hybrid DFT (HSE06) predicts that a (0 0 1) slab of monoclinic NbCuO3 (P2_1/c) (half a plane of Cu2O2 termination above 2 O, Nb, Nb, 2 O and Cu2O2, from the bulk band edges) has an electron affinity χ of 4.4 eV.
DFT (r2SCAN) gives a (0 0 1) slab of orthorhombic Sc3RbF10 (Pmma) (half a plane of Sc termination above Rb, from the bulk band edges) an electron affinity χ of 2.5 eV.
DFT (r2SCAN) gives a (1 0 1) slab of orthorhombic RuGd3O7 (Cmcm) (half a plane of O termination above O and O, from the bulk band edges) an electron affinity χ of 4.9 eV.
DFT (r2SCAN) predicts that a (1 1 0) slab of orthorhombic CuAgS (Pnma) (Ag termination above Cu2S2, from the bulk band edges) has an electron affinity χ of 4.4 eV.
DFT (r2SCAN) predicts that a (1 0 1) slab of tetragonal Ga2ZnGeN4 (I-42m) (half a plane of Zn termination above N, from the bulk band edges) has an electron affinity χ of 3.8 eV.
r2SCAN+rVV10 gives the (103) surface of Ag3InGa2Se6 (I-4) (ending in 3 Ag over Se, from the bulk band edges) an electron affinity χ of 4.8 eV.
r2SCAN+rVV10 predicts that a (0 1 0) slab of orthorhombic Zn2CdMg2Se5 (Imm2) (MgSe termination above MgSe, from the bulk band edges) has an electron affinity χ of 4.0 eV.
hybrid DFT (HSE06) gives a (1 -1 1) slab of triclinic BaSb2F12 (P-1) (F termination above F and F, from the bulk band edges) an electron affinity χ of 4.3 eV.
hybrid DFT (HSE06) predicts that the (110) surface of BaSrHf2O6 (I-42m) (ending in O over Hf2O2, from the bulk band edges) has an electron affinity χ of 1.0 eV.
hybrid DFT (HSE06) gives a (0 0 1) slab of tetragonal In2CuAsTe2 (I-4m2) (half a plane of Cu termination above Te, from the bulk band edges) an electron affinity χ of 4.4 eV.
DFT (r2SCAN) gives a (0 0 1) slab of monoclinic TiAl2Ca3O8 (P2_1) (2 O termination above Ti, from the bulk band edges) an electron affinity χ of 3.1 eV.
hybrid DFT (HSE06) gives a (10-11) slab of hexagonal LaSeF (P6_3/mmc) (half a plane of Se termination above F, from the bulk band edges) an electron affinity χ of 3.8 eV.
hybrid DFT (HSE06) predicts that a (2 1 0) slab of monoclinic BiTeO3I (P2_1/c) (TeO (out of BiTeO2) termination above half a plane of O, Te, half a plane of I, O, half a plane of O, half a plane of I, half a plane of O, BiO (out of BiTeO2) and Bi, from the bulk band edges) has an electron affinity χ of 3.1 eV.
hybrid DFT (HSE06) gives a (0 0 1) slab of monoclinic SnZrF6 (P2/c) (F termination above F and F, from the bulk band edges) an electron affinity χ of 3.4 eV.
r2SCAN+rVV10 gives a (1 1 0) slab of monoclinic C2H10F10N2Np2 (C2/c) (half a plane of F termination above F, from the bulk band edges) an electron affinity χ of 5.8 eV.
DFT (r2SCAN) predicts that a (0 1 0) slab of orthorhombic Ru2Si3 (Ru termination above 2 Si and Ru, from the bulk band edges) has an electron affinity χ of 4.2 eV.